Simulation summary

single Cl atom adsorbed on Ru(0001) by transition-state theory on RPBE with r²SCAN+rVV10's prefactor (remark: the same calculation in r2SCAN+rVV10 missed its lab check on barriers; only a scale, as the barrier is under 3 kT) → per-path rate constant for hopping in the lowest-barrier direction at 400 °C 2.1e+11 s⁻¹
single Mo atom adsorbed on W(110) by transition-state theory on PBEsol with r²SCAN+rVV10's prefactor (remark: the same calculation in r2SCAN+rVV10 missed its lab check on barriers) → per-path rate constant for hopping in the lowest-barrier direction at 25 °C 0.035 s⁻¹, per-path rate constant for hopping in the lowest-barrier direction at 100 °C 20 s⁻¹, per-path rate constant for hopping in the lowest-barrier direction at 250 °C 29000 s⁻¹, per-path rate constant for hopping in the lowest-barrier direction at 400 °C 1.6e+06 s⁻¹
Mo monomer on Ta(110) with a quarter of the first-layer atoms replaced by Pd by transition-state theory on RPBE with r²SCAN+rVV10's prefactor (remark: not checked against measurements; the added element's arrangement is assumed) → per-path rate constant for hopping in the lowest-barrier direction at 25 °C 3.7e-05 s⁻¹, per-path rate constant for hopping in the lowest-barrier direction at 100 °C 0.11 s⁻¹, per-path rate constant for hopping in the lowest-barrier direction at 250 °C 930 s⁻¹, per-path rate constant for hopping in the lowest-barrier direction at 400 °C 140000 s⁻¹
Cu adatom on bare InP(110) by transition-state theory on r²SCAN+rVV10 (remark: this method missed its lab check on barriers; a lower route may have been missed; the prefactor is assumed, and may be tenfold off) → per-path rate constant for hopping in the lowest-barrier direction at 25 °C 180000 s⁻¹, per-path rate constant for hopping in the lowest-barrier direction at 100 °C 4.6e+06 s⁻¹, per-path rate constant for hopping in the lowest-barrier direction at 250 °C 1.8e+08 s⁻¹, per-path rate constant for hopping in the lowest-barrier direction at 400 °C 1.4e+09 s⁻¹
isolated Pt adatom on Cu(100) under 1.5% biaxial tensile strain by transition-state theory on PBEsol with r²SCAN+rVV10's prefactor (remark: not checked against measurements) → per-path rate constant for hopping in the lowest-barrier direction at 25 °C 2.1e-06 s⁻¹, per-path rate constant for hopping in the lowest-barrier direction at 100 °C 0.0089 s⁻¹, per-path rate constant for hopping in the lowest-barrier direction at 250 °C 130 s⁻¹, per-path rate constant for hopping in the lowest-barrier direction at 400 °C 25000 s⁻¹
single H atom adsorbed on clean TiN(111) with Ti as the outermost layer by transition-state theory on RPBE with rev-vdW-DF2's prefactor (remark: the same calculation in r2SCAN+rVV10 missed its lab check on barriers; the program warned about an electronic state; the slab's magnetism may be an artefact) → per-path rate constant for hopping in the lowest-barrier direction at 25 °C 2.6e+07 s⁻¹, per-path rate constant for hopping in the lowest-barrier direction at 100 °C 3.9e+08 s⁻¹, per-path rate constant for hopping in the lowest-barrier direction at 250 °C 8.6e+09 s⁻¹, per-path rate constant for hopping in the lowest-barrier direction at 400 °C 4.9e+10 s⁻¹
Mo adatom on bare NiAl(110) by transition-state theory on rev-vdW-DF2 with r²SCAN+rVV10's prefactor (remark: the same calculation in r2SCAN+rVV10 missed its lab check on barriers; functionals disagree on its spin) → per-path rate constant for hopping in the lowest-barrier direction at 25 °C 0.18 s⁻¹, per-path rate constant for hopping in the lowest-barrier direction at 100 °C 77 s⁻¹, per-path rate constant for hopping in the lowest-barrier direction at 250 °C 78000 s⁻¹, per-path rate constant for hopping in the lowest-barrier direction at 400 °C 3.6e+06 s⁻¹
Rh adatom on bare TiC(100) by transition-state theory on rev-vdW-DF2 with r²SCAN+rVV10's prefactor (remark: the same calculation in r2SCAN+rVV10 missed its lab check on barriers) → per-path rate constant for hopping in the lowest-barrier direction at 25 °C 1.1e+09 s⁻¹, per-path rate constant for hopping in the lowest-barrier direction at 100 °C 5.6e+09 s⁻¹, per-path rate constant for hopping in the lowest-barrier direction at 250 °C 3.7e+10 s⁻¹, per-path rate constant for hopping in the lowest-barrier direction at 400 °C 1.1e+11 s⁻¹
isolated Zn adatom on clean m-ZrO$_2$($\bar{1}$11) by transition-state theory on HSE06//r²SCAN+rVV10 with r²SCAN+rVV10's prefactor (remark: the same calculation in r2SCAN+rVV10 missed its lab check on barriers; only a scale, as the barrier is under 3 kT) → per-path rate constant for hopping in the lowest-barrier direction at 25 °C 3e+12 s⁻¹, per-path rate constant for hopping in the lowest-barrier direction at 100 °C 4.3e+12 s⁻¹, per-path rate constant for hopping in the lowest-barrier direction at 250 °C 6.5e+12 s⁻¹, per-path rate constant for hopping in the lowest-barrier direction at 400 °C 8.2e+12 s⁻¹
Rh monomer on Rh(111) by transition-state theory on r²SCAN+rVV10 with PBEsol's prefactor (remark: this method missed its lab check on barriers; functionals disagree on its spin; the slab's magnetism may be an artefact; only a scale, as the barrier is under 3 kT) → per-path rate constant for hopping in the lowest-barrier direction at 250 °C 1.1e+11 s⁻¹, per-path rate constant for hopping in the lowest-barrier direction at 400 °C 2.1e+11 s⁻¹
single Co adatom on the Co_0.75Ti_0.25 surface alloy on Co(0001) (alloyed in the top layer only) by transition-state theory on RPBE (remark: not checked against measurements; the added element's arrangement is assumed) → per-path rate constant for hopping in the lowest-barrier direction at 25 °C 0.74 s⁻¹, per-path rate constant for hopping in the lowest-barrier direction at 100 °C 270 s⁻¹, per-path rate constant for hopping in the lowest-barrier direction at 250 °C 220000 s⁻¹, per-path rate constant for hopping in the lowest-barrier direction at 400 °C 9.3e+06 s⁻¹
a single Al adatom on Al(111) with Si in a quarter of its top layer by transition-state theory on r²SCAN+rVV10 (remark: not checked against measurements; the added element's arrangement is assumed) → per-path rate constant for hopping in the lowest-barrier direction at 25 °C 2.7e+07 s⁻¹, per-path rate constant for hopping in the lowest-barrier direction at 100 °C 2.9e+08 s⁻¹, per-path rate constant for hopping in the lowest-barrier direction at 250 °C 4.2e+09 s⁻¹, per-path rate constant for hopping in the lowest-barrier direction at 400 °C 1.9e+10 s⁻¹